Relaxed structures from a DFT study of Sc on Al's site in InAlP2 (P-4m2)

They can include metastable forms and reference structures, such as a clean host or a free molecule. Learned potentials proposed many of the starting structures, and made any amorphous part.

A periodic cell (Al11In12P24Sc), relaxed in r2SCAN:
48
Lattice="-4.0164 -8.0328 -5.6938 4.0164 -8.0328 5.6938 -8.0328 4.0164 5.6938" pbc="T T T"
Al -6.078 -6.027 -2.856
P -2.013 -12.074 -1.563
P -6.02 -8.029 -1.55
P -6.017 -4.02 -1.567
P -2.001 -8.174 -1.469
P -2 -3.876 -1.472
In -4.01 -12.05 0.003
In -8.02 -8.025 0.004
In -4.03 -8.049 0.03
In -8.01 -4.03 -0.014
In -4.035 -3.989 0.025
P -0.132 -14.057 1.484
P -4.003 -6.017 1.549
P 0.009 -6.022 1.534
P -7.879 -1.998 1.481
P -4.028 -10.054 1.569
P 0.004 -10.049 1.562
P -8.014 -6.023 1.558
P -3.97 -1.983 1.565
P 0.028 -1.993 1.569
Al -2.009 -10.04 2.844
Al -6.006 -6.019 2.85
Al -1.989 -6.016 2.835
Al -6.03 -10.041 2.861
Al 2.002 -9.994 2.854
Al -10.019 -6.067 2.853
Sc -10.029 -2.012 2.855
Al -5.957 -1.993 2.852
Al -1.973 -2.003 2.856
P -6.016 -8.027 4.145
P -1.991 -8.023 4.118
P 1.997 -8.002 4.129
P -6 -4.009 4.139
P -1.994 -4.015 4.136
P -6.012 0.012 4.147
P -6.026 -12.044 4.154
In -8.042 -8.015 5.672
In -3.986 -8.001 5.674
In 0.001 -8.022 5.694
In 3.998 -8.05 5.675
In -7.996 -4.036 5.71
In -3.997 -4.008 5.694
In -8.001 0.026 5.719
P -4.028 -6.009 7.248
P -0.044 -6.02 7.248
P -4.008 -2 7.245
Al -2.031 -6.015 8.55
Al -6.02 -2.005 8.524

A periodic cell (Al11In12P24Sc, charge +2), relaxed in r2SCAN with forces of up to 0.23 eV/Å left:
48
Lattice="-4.0164 -8.0328 -5.6938 4.0164 -8.0328 5.6938 -8.0328 4.0164 5.6938" pbc="T T T"
P -3.58 -6.613 -3.407
Al -5.92 -6.159 -2.702
P -2.501 -8.04 -1.842
P -2.096 -12.029 -1.559
P -5.97 -4.071 -1.597
P -6.149 -8.136 -1.459
P -2.102 -3.73 -1.533
In -8.003 -4.068 -0.105
In -0.063 -3.948 -0.055
In 0.003 -8.001 0.014
In -4.057 -3.975 0.039
In -4.193 -8.071 0.101
In -11.967 -4.027 0.082
P -7.76 -2.004 1.293
P -8.075 -6.02 1.512
P -4.03 -6.01 1.54
P -0.063 -5.974 1.498
P -0.052 -2.07 1.53
P -4.031 -10.075 1.591
P -0.02 -10.024 1.56
P -3.925 -1.992 1.558
Al -10.101 -6.087 2.728
Al -5.925 -1.978 2.748
Al -6.065 -10.069 2.828
Al -6.061 -6.018 2.774
Al -2.035 -6.032 2.842
Al 1.984 -5.994 2.82
Al -2.038 -10.067 2.877
Al -1.994 -2.061 2.898
Sc -9.334 -1.85 3.21
P -6.037 -12.054 4.131
P -5.978 -8.035 4.083
P -1.948 -8.03 4.103
P -6.112 -3.993 4.058
P -6.101 -0.009 4.082
P 2.056 -7.897 4.21
P -2.033 -4.059 4.168
In -8.021 -7.706 5.423
In -3.958 -7.952 5.634
In 0.019 -8.021 5.71
In -4.08 -3.986 5.666
In -4.158 -0.023 5.704
In -0.048 -4.057 5.761
P -3.995 -5.983 7.21
P -4.064 -2.006 7.243
P 0.107 -6.052 7.3
Al -1.977 -6.017 8.519
Al -5.952 -5.83 8.548

A periodic cell (Al11In12P24Sc, charge -2), relaxed in r2SCAN with forces of up to 0.17 eV/Å left:
48
Lattice="-4.0164 -8.0328 -5.6938 4.0164 -8.0328 5.6938 -8.0328 4.0164 5.6938" pbc="T T T"
Al -6.053 -6.027 -2.879
Al -2.004 -10.074 -2.84
Sc -1.994 -6.039 -2.793
P -2.029 -12.078 -1.579
P -6.032 -8.018 -1.553
P -6.014 -4.028 -1.586
P -2.01 -3.892 -1.46
P -1.989 -8.174 -1.445
In -0.024 -12.055 -0.03
In -4.043 -8.058 0.025
In -8.036 -8.024 -0.001
In -8.011 -4.025 -0.026
In -4.054 -3.995 0.028
In 0.022 -3.972 0.036
P -0.077 -14.073 1.49
P -0.003 -6.017 1.538
P -7.929 -1.992 1.481
P -4.032 -10.059 1.578
P 0.006 -10.08 1.569
P -8.03 -6.017 1.555
P -4.022 -6.028 1.55
P -3.996 -1.986 1.577
P 0.002 -1.977 1.588
Al -2.011 -10.045 2.836
Al 2.006 -10.015 2.848
Al -6.022 -6.023 2.846
Al -2.007 -6.021 2.824
Al -5.993 -1.992 2.847
Al -6.033 -10.044 2.861
Al -2.002 -2.001 2.868
P -6.03 -12.05 4.146
P -6.027 -8.029 4.138
P -1.994 -8.026 4.099
P 1.976 -8.012 4.11
P -6.015 -4.01 4.13
P -2.005 -4.021 4.131
P -6.03 0.011 4.145
In 3.982 -8.055 5.657
In -3.992 -8.002 5.66
In -0.014 -8.032 5.69
In -7.984 -4.046 5.733
In -4.009 -4.012 5.685
In -0.002 -4.014 5.694
P -4.02 -6.015 7.245
P -0.035 -6.023 7.245
P -4.006 -2.005 7.239
Al -2.024 -6.02 8.546
Al -6.027 -2.01 8.504

A periodic cell (Al11In12P24Sc, charge -1, atomic moments summing to 0.4 μB), relaxed in r2SCAN:
48
Lattice="-4.0164 -8.0328 -5.6938 4.0164 -8.0328 5.6938 -8.0328 4.0164 5.6938" pbc="T T T"
Al -6.067 -6.028 -2.873
Sc -1.992 -6.029 -2.812
P -2.013 -12.075 -1.57
P -6.023 -8.023 -1.551
P -6.017 -4.028 -1.576
P -1.993 -8.183 -1.451
P -1.999 -3.868 -1.461
In -4.007 -12.048 0.003
In -4.03 -8.052 0.027
In -8.021 -8.02 0.005
In -8.007 -4.025 -0.014
In -4.037 -3.986 0.021
P -0.111 -14.061 1.483
P -4.007 -6.016 1.548
P 0.011 -6.017 1.533
P -7.892 -1.995 1.476
P -4.029 -10.055 1.577
P 0.007 -10.057 1.564
P -8.017 -6.019 1.56
P -3.975 -1.983 1.573
P 0.025 -1.988 1.575
Al -2.006 -10.045 2.842
Al -6.007 -6.018 2.849
Al -1.991 -6.016 2.827
Al -5.969 -1.991 2.845
Al -6.03 -10.042 2.867
Al 2.004 -9.998 2.854
Al -10.023 -6.064 2.858
Al -1.976 -1.999 2.858
P -6.017 -8.025 4.144
P -1.988 -8.022 4.106
P 1.995 -8.004 4.121
P -6.002 -4.007 4.135
P -1.994 -4.014 4.134
P -6.012 0.012 4.147
P -6.027 -12.047 4.155
In -8.044 -8.026 5.674
In -3.983 -8.005 5.672
In -0.001 -8.025 5.692
In 3.993 -8.046 5.675
In -7.989 -4.039 5.716
In -3.999 -4.008 5.692
In -8 0.037 5.718
P -4.026 -6.01 7.246
P -0.045 -6.021 7.249
P -4.005 -2 7.244
Al -6.021 -2.006 8.518
Al -2.031 -6.016 8.551

A periodic cell (Al23In24P48Sc), relaxed in r2SCAN:
96
Lattice="0 8.0328 11.3876 8.0328 -12.0491 0 8.0328 12.0491 0" pbc="T T T"
In 8.038 0.001 0
In 12.047 0.001 0
P 7.901 -10.043 1.481
P 8.033 -2.004 1.549
P 12.047 -2.006 1.548
P 4.146 2.01 1.483
P 8.065 2.008 1.542
P 12.016 2.009 1.543
P 8.033 6.016 1.544
P 12.049 6.017 1.544
P 8.032 -6.017 1.55
P 4.015 -2.022 1.553
P 4.016 6.032 1.55
P 8.033 10.027 1.553
Al 6.02 -6.027 2.845
Al 6.025 -2.011 2.848
Al 10.039 -1.982 2.845
Al 6.078 2.008 2.837
Al 10.039 2.005 2.85
Al 14.001 2.006 2.837
Al 6.026 6.023 2.844
Al 10.04 5.994 2.839
Al 6.021 10.038 2.846
Al 10.04 -5.956 2.851
Sc 2.005 2.008 2.859
Al 10.04 9.97 2.856
P 6.026 -4.02 4.141
P 10.043 -3.967 4.149
P 6.032 0 4.14
P 10.042 0.009 4.149
P 14.054 -0.002 4.14
P 6.033 4.015 4.139
P 10.042 4.002 4.142
P 14.051 4.013 4.139
P 6.026 8.03 4.141
P 10.042 7.977 4.145
P 2.012 4.165 4.208
P 10.04 11.901 4.212
In 8.032 -4.012 5.695
In 4.039 -0.023 5.713
In 8.034 -0.002 5.698
In 12.051 -0.003 5.698
In 4.039 4.044 5.713
In 8.037 4.013 5.692
In 12.045 4.012 5.692
In 16.047 4.046 5.708
In 4.02 8.039 5.696
In 8.033 8.022 5.693
In 12.051 8.022 5.693
In 8.01 12.025 5.718
P 8.034 -2.009 7.249
P 4.012 2.011 7.229
P 8.032 2.007 7.245
P 12.05 2.007 7.244
P 8.035 6.014 7.243
P 12.044 6.014 7.243
P 8.036 14.065 7.228
P 8.023 -6.009 7.262
P 4.026 6.042 7.262
P 4.014 10.041 7.251
P 8.024 10.018 7.258
P 12.057 10.021 7.254
Al 6.028 -2.015 8.544
Al 10.039 -2.009 8.547
Al 6.016 2.014 8.529
Al 10.04 2.006 8.541
Al 2.007 6.027 8.547
Al 6.034 6.022 8.543
Al 10.039 6.019 8.54
Al 14.043 6.022 8.541
Al 6.018 10.031 8.546
Al 10.04 10.036 8.54
Al 6.031 14.063 8.528
Al 10.039 14.06 8.532
P 6.012 0.007 9.814
P 10.042 0 9.841
P 2.008 4.014 9.833
P 6.027 4.014 9.832
P 10.043 4.013 9.837
P 14.059 4.014 9.831
P 2.008 8.034 9.845
P 6.037 8.021 9.833
P 10.043 8.027 9.833
P 14.045 8.024 9.828
P 6.039 12.056 9.813
P 10.042 12.051 9.824
In 8.011 0.022 11.367
In 4.018 4.01 11.383
In 8.033 4.021 11.386
In 12.052 4.02 11.385
In 4.034 8.007 11.374
In 16.046 8.005 11.372
In 8.035 12.046 11.379
In 12.048 12.047 11.379
In 4.039 12.073 11.366
In 8.032 16.059 11.385

A periodic cell (Al23In24P48Sc, charge -1, atomic moments summing to 0.4 μB), relaxed in r2SCAN:
96
Lattice="0 8.0328 11.3876 8.0328 -12.0491 0 8.0328 12.0491 0" pbc="T T T"
In 8.034 -4.015 0.005
In 12.055 -4.018 0.005
In 4.051 -0.008 0
In 8.037 0.001 -0.001
In 12.053 0.002 0.004
P 7.862 -10.042 1.469
P 4.118 2.012 1.502
P 8.053 2.007 1.54
P 12.001 2.009 1.547
P 8.029 6.012 1.542
P 12.047 6.017 1.542
P 8.031 -6.016 1.559
P 4.008 -2.02 1.556
P 8.029 -2.004 1.552
P 12.043 -2.007 1.553
P 4.009 6.031 1.555
P 8.03 10.024 1.559
Al 6.02 -6.031 2.845
Al 6.02 -2.012 2.845
Al 10.037 -1.983 2.848
Al 6.06 2.008 2.823
Al 10.027 2.002 2.847
Al 13.99 2.005 2.837
Al 6.021 6.019 2.84
Al 10.039 5.988 2.834
Al 6.02 10.038 2.849
Al 10.043 -5.964 2.859
Sc 1.961 1.992 2.854
Al 10.041 9.968 2.859
P 6.024 -4.022 4.14
P 6.034 -0.001 4.134
P 14.058 -0.002 4.143
P 6.035 4.01 4.131
P 10.046 3.997 4.14
P 14.059 4.011 4.141
P 6.025 8.025 4.139
P 10.041 7.968 4.141
P 10.041 -3.969 4.15
P 10.045 0.009 4.151
P 2.026 4.156 4.195
P 10.048 11.886 4.212
In 8.042 -7.995 5.705
In 8.032 -4.013 5.701
In 4.039 -0.027 5.713
In 8.033 -0.005 5.699
In 12.059 -0.005 5.704
In 8.038 4.01 5.688
In 12.055 4.014 5.692
In 4.038 4.054 5.708
In 4.02 8.034 5.701
In 8.036 8.02 5.696
In 12.05 8.023 5.696
In 8.028 12.025 5.723
P 4.006 2.014 7.228
P 8.029 2.006 7.247
P 12.045 2.01 7.244
P 8.03 6.008 7.243
P 12.039 6.014 7.245
P 8.031 14.071 7.23
P 8.019 -6.005 7.271
P 8.031 -2.009 7.255
P 4.019 6.042 7.273
P 4.009 10.039 7.253
P 8.022 10.014 7.26
P 12.054 10.018 7.263
Al 6.026 -2.02 8.548
Al 6.01 2.012 8.524
Al 10.04 2 8.541
Al 6.033 6.023 8.541
Al 10.035 6.014 8.539
Al 14.041 6.019 8.54
Al 6.021 10.028 8.537
Al 10.037 10.031 8.54
Al 6.032 14.061 8.519
Al 10.036 14.06 8.528
Al 10.039 -2.01 8.551
Al 2.005 6.033 8.554
P 6.018 0.007 9.81
P 10.054 -0.002 9.843
P 2.008 4.013 9.832
P 6.029 4.011 9.829
P 10.043 4.009 9.837
P 14.056 4.01 9.828
P 2.018 8.033 9.849
P 6.044 8.019 9.822
P 10.047 8.022 9.833
P 14.048 8.016 9.827
P 10.044 12.048 9.822
P 6.042 12.054 9.794
In 8.022 0.021 11.371
In 4.021 4.016 11.386
In 8.03 12.044 11.373
In 12.054 12.045 11.378
In 4.06 12.058 11.382
In 8.031 16.06 11.386
In 8.022 20.056 11.376

A periodic cell (Al11In12P24Sc), relaxed in HSE06:
48
Lattice="-4.0164 -8.0328 -5.6938 4.0164 -8.0328 5.6938 -8.0328 4.0164 5.6938" pbc="T T T"
Al -6.078 -6.03 -2.866
P -2.018 -12.071 -1.56
P -6.005 -4.029 -1.567
P -1.996 -8.16 -1.473
P -6.013 -8.026 -1.546
P -2.003 -3.886 -1.482
In -4.011 -12.045 0.005
In -4.024 -8.05 0.029
In -8.018 -8.025 0.003
In -8.002 -4.021 -0.016
In -4.027 -3.99 0.024
P -0.119 -14.054 1.49
P -8.017 -6.016 1.549
P -4.007 -6.019 1.543
P 0.012 -6.02 1.531
P -7.889 -1.996 1.491
P -4.026 -10.052 1.571
P 0.004 -10.062 1.557
P -3.969 -1.987 1.562
P 0.032 -1.986 1.563
Al -1.99 -6.012 2.831
Al -6.03 -10.043 2.864
Al -2.006 -10.04 2.85
Al 2.003 -9.998 2.851
Al -10.02 -6.061 2.856
Al -6.009 -6.02 2.851
Sc -10.029 -2.008 2.855
Al -5.958 -1.991 2.853
Al -1.971 -2.002 2.855
P -1.99 -8.017 4.121
P 1.996 -8.007 4.132
P -6.01 -4.008 4.144
P -1.994 -4.013 4.141
P -6.025 -12.047 4.164
P -6.015 -8.028 4.151
P -6.019 0.012 4.158
In -8.045 -8.022 5.669
In -3.985 -8.008 5.674
In 0.001 -8.025 5.694
In 3.996 -8.042 5.676
In -8 -4.038 5.716
In -4 -4.012 5.691
In -8.013 0.029 5.719
P -4.027 -6.016 7.24
P -0.05 -6.019 7.239
P -4.008 -2.005 7.238
Al -6.018 -2.006 8.528
Al -2.032 -6.017 8.551

A periodic cell (Al11In12P24Sc, charge -1, net moment 1 μB), relaxed in HSE06:
48
Lattice="-4.0164 -8.0328 -5.6938 4.0164 -8.0328 5.6938 -8.0328 4.0164 5.6938" pbc="T T T"
Al -6.06 -6.026 -2.866
Sc -1.995 -6.028 -2.813
P -2.018 -12.07 -1.565
P -6.006 -4.023 -1.57
P -1.991 -8.168 -1.454
P -6.016 -8.025 -1.547
P -1.997 -3.881 -1.463
In -4.012 -12.047 0.002
In -8.022 -8.023 0
In -4.029 -8.048 0.03
In -8.007 -4.022 -0.019
In -4.033 -3.994 0.025
P -0.102 -14.06 1.485
P -4.01 -6.02 1.546
P 0.01 -6.017 1.533
P -7.903 -1.994 1.481
P -4.027 -10.054 1.568
P 0.009 -10.068 1.561
P -8.019 -6.017 1.55
P -3.98 -1.984 1.562
P 0.022 -1.978 1.574
Al -2.007 -10.041 2.842
Al -1.993 -6.016 2.829
Al -5.971 -1.991 2.848
Al -6.028 -10.044 2.862
Al 2.008 -10.004 2.852
Al -10.023 -6.058 2.857
Al -6.011 -6.02 2.851
Al -1.983 -2.002 2.858
P -6.016 -8.03 4.147
P -1.99 -8.02 4.114
P 1.992 -8.008 4.125
P -6.009 -4.007 4.141
P -1.996 -4.016 4.139
P -6.026 -12.046 4.157
P -6.021 0.013 4.152
In -8.042 -8.028 5.669
In -3.986 -8.006 5.669
In -0.004 -8.023 5.691
In 3.996 -8.044 5.671
In -7.99 -4.039 5.724
In -4 -4.009 5.69
In -8.003 0.039 5.727
P -4.02 -6.014 7.24
P -0.035 -6.019 7.243
P -4.005 -2.002 7.237
Al -2.024 -6.016 8.548
Al -6.019 -2.005 8.521

A periodic cell (Al11In12P24Sc, charge +2), relaxed in HSE06 with forces of up to 0.12 eV/Å left:
48
Lattice="-4.0164 -8.0328 -5.6938 4.0164 -8.0328 5.6938 -8.0328 4.0164 5.6938" pbc="T T T"
P -3.766 -6.641 -3.529
Al -6.016 -6.172 -2.723
P -2.6 -7.923 -1.992
P -5.989 -4.083 -1.61
P -2.077 -11.982 -1.548
P -2.106 -3.731 -1.472
P -6.177 -8.136 -1.45
In -7.998 -4.074 -0.087
In -4.171 -8.044 0.046
In -4.093 -3.977 0.045
P -7.712 -2.016 1.31
P -8.063 -6.007 1.548
P -4.018 -6.013 1.532
P -0.061 -2.11 1.502
P 0.002 -10.08 1.6
P -4.026 -10.048 1.559
P -0.025 -5.954 1.558
P -3.941 -1.997 1.569
Al -10.13 -6.034 2.719
Al -6.045 -10.074 2.832
Al -6.029 -6.031 2.791
Al -5.918 -1.963 2.803
Al -2.052 -10.071 2.871
Al -2.031 -6.039 2.851
Al 2.021 -5.964 2.866
Al -1.996 -2.055 2.887
Sc -9.58 -1.762 2.944
P -6.031 -12.056 4.143
P -5.947 -8.044 4.1
P -1.941 -8.039 4.099
P -6.056 -4.007 4.083
P -6.073 0.005 4.12
P 2.038 -7.906 4.197
P -2.007 -4.057 4.166
In -7.998 -7.688 5.411
In -3.924 -7.966 5.645
In -8.079 0.004 5.626
In 0.017 -8.04 5.713
In -4.022 -4.001 5.686
In -7.993 3.94 5.723
In -0.03 -4.045 5.758
In -4.147 -0.016 5.752
In -7.758 -3.984 5.898
P -3.994 -6 7.228
P 0.062 -6.055 7.275
P -4.048 -2.019 7.262
Al -1.98 -6.019 8.534
Al -5.946 -5.864 8.575

A periodic cell (Al11In12P24Sc, charge -2), relaxed in HSE06:
48
Lattice="-4.0164 -8.0328 -5.6938 4.0164 -8.0328 5.6938 -8.0328 4.0164 5.6938" pbc="T T T"
Al -6.053 -6.028 -2.868
Al -2.005 -10.073 -2.84
Sc -1.999 -6.035 -2.797
P -2.024 -12.073 -1.57
P -6.017 -4.026 -1.574
P -6.03 -8.027 -1.548
P -1.996 -8.18 -1.434
P -2.003 -3.881 -1.443
In -8.033 -8.024 0
In -4.043 -8.047 0.031
In -8.02 -4.028 -0.027
In -4.048 -3.997 0.03
In 0.028 -3.979 0.04
P -0.097 -14.068 1.472
P 0.001 -6.019 1.539
P -7.919 -1.997 1.464
P -4.031 -10.06 1.565
P 0.006 -10.074 1.559
P -8.032 -6.018 1.55
P -4.021 -6.021 1.551
P -4.001 -1.983 1.566
P 0.007 -1.979 1.576
Al -2.011 -10.048 2.835
Al 2.005 -10.015 2.848
Al -6.023 -6.023 2.848
Al -2.005 -6.021 2.828
Al -5.994 -1.993 2.849
Al -6.032 -10.047 2.854
Al -2.001 -2.002 2.857
P -6.035 -12.052 4.144
P -6.026 -8.033 4.136
P -1.996 -8.028 4.105
P 1.983 -8.017 4.119
P -6.017 -4.01 4.138
P -2.007 -4.018 4.134
P -6.028 0.012 4.149
In 3.99 -8.052 5.661
In -8.049 -8.034 5.663
In -3.994 -8.006 5.658
In -0.013 -8.028 5.688
In -7.99 -4.042 5.732
In -4.009 -4.011 5.689
In -0.003 -4.019 5.692
P -4.023 -6.018 7.237
P -0.031 -6.024 7.242
P -4.013 -2.003 7.237
Al -2.024 -6.021 8.542
Al -6.028 -2.01 8.517

A periodic cell (Al11In12P24Sc), relaxed in DD-RSH-CAM:
48
Lattice="-4.0164 -8.0328 -5.6938 4.0164 -8.0328 5.6938 -8.0328 4.0164 5.6938" pbc="T T T"
Al -6.08 -6.03 -2.866
P -2.018 -12.072 -1.566
P -6.012 -8.025 -1.552
P -6.005 -4.029 -1.574
P -1.996 -8.161 -1.478
P -2.004 -3.885 -1.488
In -4.011 -12.044 0.005
In -4.025 -8.051 0.03
In -8.018 -8.025 0.003
In -8.001 -4.022 -0.017
In -4.028 -3.99 0.024
P -0.12 -14.054 1.495
P -4.007 -6.019 1.549
P 0.012 -6.02 1.535
P -7.888 -1.996 1.496
P -4.027 -10.052 1.578
P 0.004 -10.063 1.563
P -8.017 -6.016 1.555
P -3.968 -1.987 1.568
P 0.033 -1.985 1.569
Al -1.99 -6.011 2.831
Al -6.031 -10.043 2.865
Al -2.007 -10.04 2.85
Al 2.002 -9.997 2.852
Al -10.019 -6.063 2.857
Al -6.009 -6.02 2.851
Sc -10.029 -2.008 2.855
Al -5.956 -1.991 2.854
Al -1.97 -2.002 2.856
P -6.014 -8.028 4.146
P -1.989 -8.016 4.115
P 1.996 -8.006 4.126
P -6.01 -4.007 4.138
P -1.993 -4.013 4.135
P -6.025 -12.046 4.159
P -6.02 0.012 4.152
In -8.045 -8.021 5.668
In -3.984 -8.007 5.674
In 0.001 -8.025 5.694
In 3.995 -8.042 5.676
In -7.999 -4.039 5.716
In -3.999 -4.012 5.691
In -8.012 0.03 5.719
P -4.028 -6.016 7.246
P -0.052 -6.019 7.245
P -4.008 -2.005 7.243
Al -6.019 -2.007 8.527
Al -2.034 -6.016 8.552

A periodic cell (Al11In12P24Sc, charge -1, net moment 1 μB), relaxed in DD-RSH-CAM:
48
Lattice="-4.0164 -8.0328 -5.6938 4.0164 -8.0328 5.6938 -8.0328 4.0164 5.6938" pbc="T T T"
Al -6.065 -6.026 -2.86
Sc -1.995 -6.028 -2.824
P -2.018 -12.07 -1.569
P -6.013 -8.027 -1.554
P -6.005 -4.02 -1.575
P -1.993 -8.164 -1.463
P -1.998 -3.885 -1.472
In -4.014 -12.046 0.002
In -8.02 -8.024 0
In -4.03 -8.048 0.033
In -8.007 -4.026 -0.021
In -4.034 -3.994 0.027
P -0.109 -14.058 1.49
P 0.009 -6.019 1.541
P -7.898 -1.996 1.486
P -4.026 -10.055 1.573
P 0.009 -10.068 1.568
P -8.018 -6.017 1.557
P -4.01 -6.02 1.553
P -3.982 -1.984 1.567
P 0.023 -1.978 1.58
Al -2.008 -10.039 2.843
Al -1.994 -6.016 2.831
Al -6.028 -10.044 2.86
Al 2.009 -10.004 2.852
Al -10.023 -6.057 2.857
Al -6.01 -6.021 2.852
Al -5.968 -1.991 2.854
Al -1.984 -2.004 2.858
P -6.015 -8.031 4.14
P -1.991 -8.02 4.109
P 1.993 -8.008 4.121
P -6.009 -4.008 4.136
P -1.996 -4.016 4.132
P -6.022 0.015 4.147
P -6.025 -12.045 4.15
In -8.04 -8.024 5.666
In -3.986 -8.003 5.668
In -0.005 -8.023 5.69
In 3.999 -8.045 5.67
In -7.991 -4.039 5.725
In -3.998 -4.009 5.69
In -8.004 0.035 5.729
P -4.019 -6.014 7.247
P -0.035 -6.018 7.247
P -4.006 -2.002 7.242
Al -2.022 -6.015 8.549
Al -6.019 -2.005 8.523

A periodic cell (Al11In12P24Sc, charge +2), relaxed in DD-RSH-CAM:
48
Lattice="-4.0164 -8.0328 -5.6938 4.0164 -8.0328 5.6938 -8.0328 4.0164 5.6938" pbc="T T T"
P -3.685 -6.617 -3.468
Al -5.977 -6.168 -2.712
P -2.54 -7.97 -1.915
P -2.088 -12.003 -1.553
P -5.982 -4.079 -1.61
P -6.164 -8.138 -1.455
P -2.109 -3.723 -1.501
In -8.002 -4.078 -0.097
In -0.056 -3.984 -0.058
In -4.083 -3.98 0.044
In -4.178 -8.056 0.073
In -11.99 -4.06 0.056
P -7.714 -2.013 1.296
P -8.068 -6.014 1.539
P -4.026 -6.013 1.545
P -0.039 -5.961 1.539
P -0.051 -2.087 1.523
P -4.027 -10.063 1.576
P -0.005 -10.052 1.585
P -3.928 -1.998 1.572
Al -10.112 -6.053 2.732
Al -6.056 -10.078 2.824
Al -6.046 -6.027 2.788
Al -2.032 -6.036 2.844
Al 2.006 -5.978 2.848
Al -5.916 -1.971 2.782
Al -2.045 -10.072 2.868
Al -1.99 -2.059 2.894
Sc -9.479 -1.799 3.044
P -6.035 -12.058 4.133
P -5.958 -8.048 4.084
P -1.941 -8.037 4.09
P -6.085 -4.002 4.069
P -6.09 -0.001 4.101
P 2.046 -7.898 4.206
P -2.021 -4.061 4.163
In -8.005 -7.698 5.416
In -3.937 -7.959 5.633
In 0.013 -8.036 5.714
In -4.055 -3.996 5.674
In -4.157 -0.015 5.73
In -0.043 -4.052 5.759
In -7.9 -3.975 5.8
P -3.992 -5.994 7.222
P 0.083 -6.055 7.29
P -4.058 -2.013 7.254
Al -1.977 -6.021 8.526
Al -5.946 -5.842 8.562

A periodic cell (Al11In12P24Sc, charge -2), relaxed in DD-RSH-CAM:
48
Lattice="-4.0164 -8.0328 -5.6938 4.0164 -8.0328 5.6938 -8.0328 4.0164 5.6938" pbc="T T T"
Al -6.058 -6.028 -2.864
Al -2.004 -10.074 -2.84
Sc -1.999 -6.035 -2.804
P -2.025 -12.073 -1.574
P -6.028 -8.028 -1.555
P -6.016 -4.024 -1.579
P -2.003 -3.881 -1.451
P -1.997 -8.179 -1.442
In -8.031 -8.024 0
In -4.044 -8.047 0.033
In -8.02 -4.03 -0.028
In -4.049 -3.997 0.031
In 0.028 -3.981 0.042
P -0.103 -14.067 1.477
P 0 -6.021 1.546
P -7.914 -1.998 1.469
P -4.031 -10.06 1.57
P 0.006 -10.075 1.566
P -8.031 -6.018 1.556
P -4.021 -6.021 1.557
P -4.001 -1.984 1.57
P 0.007 -1.979 1.581
Al -2.011 -10.046 2.836
Al 2.006 -10.014 2.848
Al -6.023 -6.023 2.849
Al -2.005 -6.021 2.829
Al -6.033 -10.047 2.854
Al -5.991 -1.993 2.853
Al -2.001 -2.003 2.857
P -6.034 -12.05 4.138
P -6.025 -8.033 4.13
P -1.997 -8.028 4.1
P 1.984 -8.016 4.115
P -6.018 -4.011 4.133
P -2.007 -4.018 4.127
P -6.029 0.013 4.144
In 3.991 -8.052 5.66
In -8.048 -8.032 5.661
In -3.994 -8.005 5.657
In -0.014 -8.028 5.687
In -7.991 -4.042 5.733
In -4.008 -4.011 5.688
In -0.004 -4.019 5.692
P -4.022 -6.018 7.243
P -0.031 -6.024 7.246
P -4.013 -2.003 7.242
Al -2.023 -6.021 8.543
Al -6.027 -2.01 8.518
